Q: What does r²SCAN give for Sc2SnO5 (P-1) (no spin)?
A: The atomic volume is 11.7 A^3/atom.